Computed values

K4CdAsP (I4mm) by DFT (r2SCAN) → calculated bandgap 0.60 eV
Na₃ZnMn₂FeSc₃O₁₀ (Cm) by hybrid DFT (HSE06) → calculated bandgap 1.60 eV
Th₄AuAs₃ (thorium gold arsenide) (R-3m) by r2SCAN+rVV10 → calculated bandgap 0.00 eV
CoPt₃ intermetallic (P-6m2) by DFT (r2SCAN) → calculated bandgap 0.00 eV
Ti₇Mn₂Cu₃O₂ (titanium manganese copper oxide) (Imma) by DFT (r2SCAN) → calculated bandgap 0.00 eV
BiAuO(SO₄) (P-1) by r2SCAN+rVV10 → calculated bandgap 2.33 eV
Ag₃CuF₆ (silver copper fluoride) (P2₁/c) by hybrid DFT (HSE06) → calculated bandgap 2.15 eV
MgFeCo2 (R-3m) by DFT (r2SCAN) → calculated bandgap 0.00 eV
Hf₂ZrO₆ (hafnium zirconium oxide) (P4₂/mnm) by hybrid DFT (HSE06) → calculated bandgap 5.52 eV
Li₅N (lithium nitride) (Pmmm) by DFT (r2SCAN) → calculated bandgap 0.00 eV
Cd2TeSe (P-4m2) by r2SCAN+rVV10 → calculated bandgap 0.92 eV
B₁₄Se₅ (Cm) by hybrid DFT (HSE06) → calculated bandgap 2.91 eV
SrSc₂O₂ (strontium scandium oxide) (R-3m) by DFT (r2SCAN) → calculated bandgap 0.00 eV
Ni2PtO4 (Cmmm) by hybrid DFT (HSE06) → calculated bandgap 3.91 eV
Co₂Fe₆VO₈(PO₄)₃ (Pm) by r2SCAN+U → calculated bandgap 1.30 eV
PtAu₂CrO₆ (platinum gold chromium oxide) (Pc) by r2SCAN+U → calculated bandgap 0.00 eV